Simulation summary

Task: estimate the rVV10 result for tetragonal Na2ScBiSb [#129].
Answer: calculated band gap 0.00 eV